Formula	Space group	Case	Theory	Remark	Result
ordered MoSe₁.₂₅Te₀.₇₅	Cm, No. 8	substitutional S impurity at the Se site (site 1 of 5), 10% S	r2SCAN+D3(BJ)	-	unit-cell parameter a 27.46 Å; cell parameter along the b axis 3.378 Å; c-axis length 5.845 Å; average nearest-neighbor distance at the 3-coordinate dopant site 2.420 Å; relative change in volume per atom -0.809 %
InAl₄As₂Sb₃	Cm, No. 8	-	GGA-PBEsol	-	unit-cell parameter a 14.08 Å; cell parameter along the b axis 4.271 Å; c-axis length 10.45 Å
ordered Sn₀.₂₅Ge₀.₃₇₅Si₀.₃₇₅	Amm2, No. 38	substitutional Pb impurity at the Sn site, 1 in 8	r²SCAN	-	unit-cell parameter a 4.122 Å; cell parameter along the b axis 8.201 Å; c-axis length 11.69 Å; average nearest-neighbor distance at the 4-coordinate dopant site 2.633 Å; relative change in volume per atom 0.558 %
ZrTaC₂	C2/m, No. 12	-	GGA-PBEsol	-	unit-cell parameter a 10.66 Å; cell parameter along the b axis 3.213 Å; c-axis length 5.571 Å
Zr₂Pd₉Ge	P4/mmm, No. 123	-	r²SCAN	-	unit-cell parameter a 3.973 Å; c-axis length 11.85 Å
CuIn₂AsTe₂	F222, No. 22	-	r²SCAN	-	unit-cell parameter a 6.193 Å; cell parameter along the b axis 6.194 Å; c-axis length 18.59 Å; ρ 5.806 g cm⁻³; average nearest-neighbor distance ⟨dNN⟩ 2.619 Å; average distance between Cu and its 4 nearest neighbours 2.583 Å
Mg2SnSiN4	I-4	Sb substituting for Si, under -1.5% of biaxial strain in the (001) plane, 1 in 4	GGA-PBEsol	-	unit-cell parameter a 4.642 Å; c-axis length 9.279 Å; average nearest-neighbor distance at the 4-coordinate dopant site 2.020 Å; relative change in volume per atom 3.401 %
MnFe6Co	I4/mmm	-	GGA-PBEsol	-	unit-cell parameter a 5.570 Å; c-axis length 5.602 Å
cesium hexachlororuthenate	Fm3̄m, No. 225	substitutional Sr impurity at the Cs site, 1 in 8	r²SCAN	-	unit-cell parameter a 10.21 Å; average nearest-neighbor distance at the 12-coordinate dopant site 3.454 Å; relative change in volume per atom -2.171 %
langasite-type Sr₃Fe₃Si₂NbO₁₄	-	substitutional Sb impurity at the Si site, 1 in 6	r²SCAN	not the ground state	unit-cell parameter a 8.314 Å; c-axis length 5.190 Å; average nearest-neighbor distance at the 4-coordinate dopant site 1.881 Å; relative change in volume per atom 0.879 %
CaFeB	P4/nmm, No. 129	-	r²SCAN	-	unit-cell parameter a 3.628 Å; c-axis length 8.137 Å
Ti5Se4	I4/m	Nb substituting for Ti (7-fold site), 1 in 15	r²SCAN	-	unit-cell parameter a 9.696 Å; c-axis length 3.491 Å; average nearest-neighbor distance at the 7-coordinate dopant site 2.700 Å; relative change in volume per atom 0.181 %
InGa₃PAs₃	P1, No. 1	-	r²SCAN	-	unit-cell parameter a 4.038 Å; cell parameter along the b axis 7.013 Å; c-axis length 7.022 Å
NaSmTe₂	R3̄m, No. 166	-	GGA-PBEsol	-	unit-cell parameter a 4.494 Å; c-axis length 21.93 Å; ρ 5.566 g cm⁻³; average nearest-neighbor distance ⟨dNN⟩ 3.148 Å; minimum distance between any two atoms 3.121 Å
CoPtNiSi₃	R3m, No. 160	-	r²SCAN	-	unit-cell parameter a 3.719 Å; c-axis length 20.25 Å; ρ 8.155 g cm⁻³; average nearest-neighbor distance ⟨dNN⟩ 2.304 Å; minimum distance between any two atoms 2.201 Å
WSeTe	Pmmn, No. 59	-	r2SCAN+rVV10	-	unit-cell parameter a 3.419 Å; cell parameter along the b axis 13.87 Å; c-axis length 5.917 Å; ρ 9.243 g cm⁻³; average nearest-neighbor distance ⟨dNN⟩ 2.594 Å; average spacing between adjacent layers 6.934 Å
Ag₃GaAl₂	Pmmn, No. 59	-	r²SCAN	-	unit-cell parameter a 4.728 Å; cell parameter along the b axis 8.769 Å; c-axis length 4.777 Å; ρ 7.500 g cm⁻³; average nearest-neighbor distance ⟨dNN⟩ 2.751 Å; minimum distance between any two atoms 2.734 Å
AgInSn2	P4/mmm	-	r²SCAN	doubtful: the k-mesh, or the interpolation on it, may be too coarse	unit-cell parameter a 3.308 Å; c-axis length 8.960 Å
Y2H2BrI3	P3m1	-	r2SCAN+D3(BJ)	-	unit-cell parameter a 3.946 Å; c-axis length 15.12 Å
MgCd₅S₄Te₂	P3m1, No. 156	-	HSE	-	unit-cell parameter a 4.309 Å; c-axis length 21.04 Å
Ti₅W	Cmmm, No. 65	-	r²SCAN	-	unit-cell parameter a 4.561 Å; cell parameter along the b axis 14.11 Å; c-axis length 3.169 Å; ρ 6.894 g cm⁻³; average nearest-neighbor distance ⟨dNN⟩ 2.699 Å; average distance between Ti and its 12 nearest neighbours 2.932 Å
CdZn₃S₂Se₂	Pm, No. 6	substitutional Mg impurity at the Zn site (site 2 of 3), 1 in 12	r²SCAN	-	unit-cell parameter a 6.549 Å; cell parameter along the b axis 3.990 Å; c-axis length 6.961 Å; average nearest-neighbor distance at the 4-coordinate dopant site 2.522 Å; relative change in volume per atom 0.925 %
ScInN2	Pmc21	Zr substituting for Sc, 1 in 8	r²SCAN	-	unit-cell parameter a 3.566 Å; cell parameter along the b axis 6.125 Å; c-axis length 5.536 Å; average nearest-neighbor distance at the 4-coordinate dopant site 2.085 Å; relative change in volume per atom 1.224 %
CrRh₃	Pm3̄m, No. 221	substitutional Pt impurity at the Rh site, 16.7% Pt	r²SCAN	-	unit-cell parameter a 3.801 Å; average nearest-neighbor distance at the 12-coordinate dopant site 2.688 Å; relative change in volume per atom 1.128 %